Computed values

Calculations on the lanthanum scandium gallium oxide La2ScGaO6 (C2/m, no. 12) (in the unit cell of La2ScAlO6) with r2SCAN+rVV10 yield a harmonic mean of the directional hole effective masses of 1.205 m₀.
Calculations on the sodium aluminum fluoride Na3AlF6 (I4/mmm, no. 139) with r2SCAN meta-GGA (remark: doubtful) yield a harmonic mean of the directional hole effective masses of 5.281 m₀.